DFT results

We ran r²SCAN on the substitutional Mg-Cl pair (both on Cu sites) in Cu (space group Fm-3m) (supercell with 108 lattice sites) (remark: not checked against measurements; only an order of magnitude, with no vibrational entropy) and found that its log10 of the equilibrium pairing constant (the pairs' concentration over the product of the lone atoms', all per host atom, in dilute solution at 100 °C) is 4.2 and its log10 of the equilibrium pairing constant (the pairs' concentration over the product of the lone atoms', all per host atom, in dilute solution at 400 °C) is 2.8.
When a surface O atom (bonded to 3 Hf, and to Hf of the adsorbate; 1.4 Å below the adsorbate-free surface's top heavy atom) beside the adsorbed product of the step O-H* + O-Hf(NEt2)3* → (O)2Hf(NEt2)2* + HNEt2 (earlier: Hf(NEt2)4 binds at O-H and loses NEt2 as HNEt2) on surface-hydroxylated m-HfO2(-111) (2.3 OH_t and 2.3 OH_br per nm²) (adsorbate coverage of 0.76 per nm²) is calculated with HSE06 ΔSCF on r²SCAN+rVV10 geometries (remark: its lab check passed, but had no case like this; the product may have lower forms), the core-level O 1s binding energy (from the vacuum level of the adsorbate-free surface, calibrated to one measured line) is 534.74 eV and the core-level O 1s binding-energy shift (relative to the substrate's own line) is -0.45 eV.
When an In atom (bonded to 5 O; to 6 O without the defect; 3.93 Å from the defect) at interstitial H (charge -1; as H on metal; nearest metals Ga at 1.6 Å, Zn at 1.8 Å, Ga at 2.9 Å, In at 3.0 Å and Ga at 3.2 Å) in non-crystalline InGaZnO4 is calculated with LAK on r²SCAN geometries (remark: such values missed their lab check, which had only other elements; a learned potential made the glass; usually not the lowest form at this charge), the quadrupole coupling C_Q of ¹¹⁵In is -191 MHz.
We ran rev-vdW-DF2//r²SCAN+rVV10 on the reaction SiH2(NEt2)2 → SiH(NEt2)2* + H* (SiH2(NEt2)2 = bis(diethylamino)silane) at a full inhibitor layer of (dimethylamino)trimethylsilane (bound by SiMe3(NMe2) → SiC5H14N* + ½ H2; 2.0 per nm²) on clean W(110) (1.48 nm² surface unit cell) (remark: not checked against measurements; the inhibitors move aside, over an unknown barrier; the top may be a constrained point on the way into the layer) and found that its transition-state energy (relative to the separated reactants) is 0.07 eV and its shift of the transition-state energy by the inhibitor (inhibited less uninhibited surface, each at its best site) is 3.48 eV.
We ran r²SCAN+rVV10 on the etch step CH2F2(g) → CH2F (on 1 O and 1 Ti) + F (on 1 Ti) (CH2F2 breaking its C-F bond) on bare anatase TiO2(101) (1.16 nm² cell) and found that its F-C distance at the transition state (a bond that the reaction breaks) is 2.00 Å and its lower bound on the transition state's imaginary frequency is 364 cm-1.
We ran r²SCAN on the F-for-O substitution in amorphous In-Ga oxide with 3 In to every 1 Ga (charge -1, as a fluoride ion, with two electrons trapped near it, with F bonded to Ga at 1.86 Å) (remark: a learned potential made the glass; in a larger cell the conduction band may take its electrons) and found that its highest harmonic wavenumber of the defect's atoms, with the host held is 430 cm-1 and its Bader charge of that F is -0.81 e.
When tricarbonyl(trimethylenemethane)ruthenium adsorbed on a full inhibitor layer of pyrrole (bound by pyrrole → C4H4N* + ½ H2; 3.9 per nm²) on clean TiN(100) (1.78 nm² surface unit cell) is calculated with transition-state theory on rev-vdW-DF2//r²SCAN+rVV10 (remark: not checked against measurements; its electronic state is in doubt; with estimated vibrations), the Arrhenius activation energy of molecular desorption (250 °C) is 0.81 eV, the log10 of the rate constant of molecular desorption in s⁻¹ (150 °C) is 9.6, the log10 of the rate constant of molecular desorption in s⁻¹ (250 °C) is 11.5 and the log10 of the rate constant of molecular desorption in s⁻¹ (350 °C) is 12.7.
When gaseous BCl(NHMe) (name: chloro(methylamido)boron) is calculated with ωB97M-V//ωB97X-D3(BJ) (remark: not checked against measurements), the adiabatic ionization energy is 6.47 eV.
We ran scalar-relativistic r²SCAN on an isolated F⁰–Rh⁰ atom pair (lowest state found, head-on (180° c.m. scattering), c.m. energies) (remark: not checked against measurements) and found that its distance of closest approach (at 1000 eV) is 0.4647 Å and its distance of closest approach (at 3000 eV) is 0.3035 Å.
When an isolated Tc⁰–Ru⁰ atom pair (zero of energy at infinitely separated atoms, lowest electronic state obtained) is calculated with scalar-relativistic PBE0 (remark: not checked against measurements), the interaction energy (1.3 Å apart) is 34.95 eV, the interaction energy (1.4 Å apart) is 18.53 eV, the interaction energy (1.5 Å apart) is 8.654 eV, the interaction energy (1.6 Å apart) is 2.994 eV, the interaction energy (1.8 Å apart) is -1.509 eV and the interaction energy (2 Å apart) is -1.982 eV.
We ran r²SCAN on an In atom (bonded to 7 O at 2.14 to 2.61 Å) in amorphous In-Ga-Zn oxide (In:Ga:Zn = 2:1:1) (defect-free, quenched sample 2) (remark: such values missed their lab check, which had only other elements; a learned potential made the glass) and found that its quadrupole coupling C_Q of ¹¹⁵In is -121 MHz and its field-gradient asymmetry η is 0.49.
When Y/W co-doped tetragonal ZrO2 (P42/nmc) with 12.5% Y and 6.25% W on the cation sites (zero pressure, one Zr26Y4W2O64 SQS) is calculated with r²SCAN+rVV10 (remark: not checked against measurements; the tetragonal cell is distorted, and is tetragonal only on average), the Hill bulk modulus is 183 GPa and the Hill shear modulus is 65 GPa.
When gaseous CrS (name: chromium monosulfide) is calculated with ωB97M-V//ωB97X-D3(BJ), the S 3p share of the extra electron's orbital in the relaxed anion is 70 %, the Cr 3d share of the extra electron's orbital in the relaxed anion is 20 %, the share of the extra electron's orbital in the relaxed anion that lies outside the free atoms' occupied shells is 10 % and the root-mean-square radius of the extra electron's orbital in the relaxed anion is 1.9 Å.
We ran r²SCAN-D4//ωB97X-D3(BJ) on the Br-loss channel forming RuBr(CO)3⁻ in DEA to gaseous RuBr2(CO)3 (remark: not checked against measurements) and found that its thermochemical threshold energy at 0 K is -0.29 eV.
We ran TASK on r²SCAN geometries on 3C-SiC (F-43m) with B on 0.926% of the C sites (4.5×10²⁰ cm⁻³) (periodic array of neutral dopants, at the undoped r2SCAN lattice, no spin-orbit coupling) (remark: not checked against measurements; its carriers are neither clearly free nor bound; the valence band edge is ill-defined) and found that its calculated mean energy of the majority-spin impurity band in the gap (above the valence band edge) is 0.07 eV, its calculated bottom of the majority-spin impurity band in the gap (above the valence band edge) is 0.03 eV, its calculated top of the majority-spin impurity band in the gap (above the valence band edge) is 0.13 eV, its filling of the majority-spin impurity band in the gap is 96 %, its share on B of the majority-spin impurity band in the gap is 11 % and its share on B's neighbors of the majority-spin impurity band in the gap is 11 %.
We ran ωB97X-D3(BJ) on gaseous Se(CF3)Cl⁻ (doublet, anion of: chloro(trifluoromethyl)selenium) and found that its zero-point energy is 0.395 eV, its lowest harmonic wavenumber is 44 cm-1 and its highest harmonic wavenumber is 1128 cm-1.